Simulation summary

## TbMoO4Cl in #12, conduction electrons
HSE results
Seebeck coefficient (1e+18 cm⁻³ doping, 600 K): -623 μV/K
Seebeck coefficient (1e+19 cm⁻³ doping, 600 K): -425 μV/K
Seebeck coefficient (1e+20 cm⁻³ doping, 600 K): -232 μV/K
Seebeck coefficient (1e+21 cm⁻³ doping, 600 K): -76 μV/K

## Ba$_3$YRhO$_6$ in R$\bar{3}$c, hole carriers
r2SCAN + spin-orbit coupling results
remark: The holes are so heavy that they may hop rather than move in bands, which the calculation assumes
Seebeck coefficient (1e+18 cm⁻³ doping, 600 K): 834 μV/K
Seebeck coefficient (1e+19 cm⁻³ doping, 600 K): 636 μV/K
Seebeck coefficient (1e+20 cm⁻³ doping, 600 K): 438 μV/K
Seebeck coefficient (1e+21 cm⁻³ doping, 600 K): 239 μV/K

## zinc nitride (Zn$_3$N$_2$) in Ia$\bar{3}$, electrons as charge carriers
HSE06 + spin-orbit coupling results
Seebeck coefficient (1e+18 cm⁻³ doping, 600 K): -292 μV/K
Seebeck coefficient (1e+19 cm⁻³ doping, 600 K): -124 μV/K

## anti-Ruddlesden-Popper Na$_4$OI$_2$, hole carriers
r2SCAN + spin-orbit coupling results
remark: The holes are so heavy that they may hop rather than move in bands, which the calculation assumes
Seebeck coefficient (1e+18 cm⁻³ doping, 600 K): 837 μV/K
Seebeck coefficient (1e+19 cm⁻³ doping, 600 K): 639 μV/K
Seebeck coefficient (1e+20 cm⁻³ doping, 600 K): 441 μV/K
Seebeck coefficient (1e+21 cm⁻³ doping, 600 K): 248 μV/K

## InAsO$_3$ in R3m, electrons as charge carriers
HSE06 + spin-orbit coupling results
Seebeck coefficient (1e+18 cm⁻³ doping, 600 K): -485 μV/K
Seebeck coefficient (1e+19 cm⁻³ doping, 600 K): -290 μV/K
Seebeck coefficient (1e+20 cm⁻³ doping, 600 K): -118 μV/K

## KBN$_2$H$_6$ in P2$_1$, electrons as charge carriers
r2SCAN + spin-orbit coupling results
Seebeck coefficient (1e+18 cm⁻³ doping, 600 K): -687 μV/K
Seebeck coefficient (1e+19 cm⁻³ doping, 600 K): -489 μV/K
Seebeck coefficient (1e+20 cm⁻³ doping, 600 K): -293 μV/K
Seebeck coefficient (1e+21 cm⁻³ doping, 600 K): -117 μV/K

## calcium selenate (CaSeO$_4$) in Cmce, hole carriers
HSE06 + spin-orbit coupling results
Seebeck coefficient (1e+18 cm⁻³ doping, 600 K): 793 μV/K
Seebeck coefficient (1e+19 cm⁻³ doping, 600 K): 594 μV/K
Seebeck coefficient (1e+20 cm⁻³ doping, 600 K): 397 μV/K
Seebeck coefficient (1e+21 cm⁻³ doping, 600 K): 205 μV/K

## ScCoC$_2$ in P4/nmm, hole carriers
r2SCAN + spin-orbit coupling results
remark: The undoped crystal's own electrons and holes change the coefficient by 10 μV/K or more up to 10²⁰ per cm³ at 300 K, up to 10²¹ at 600 K and up to 10²¹ at 900 K, and the second set's often at heavier doping and lower temperature too. Those values, of which some even have their sign reversed, hang on the overlap, and on giving electrons and holes the same relaxation time. r2SCAN can close a real gap
Seebeck coefficient (1e+18 cm⁻³ doping, 600 K): -13 μV/K
Seebeck coefficient (1e+19 cm⁻³ doping, 600 K): -13 μV/K
Seebeck coefficient (1e+20 cm⁻³ doping, 600 K): -12 μV/K
Seebeck coefficient (1e+21 cm⁻³ doping, 600 K): -3 μV/K